Simulation summary

At the r²SCAN level, KCeGa8 (Cmmm) shows a total magnetic moment per atom of 0.00 μB per atom.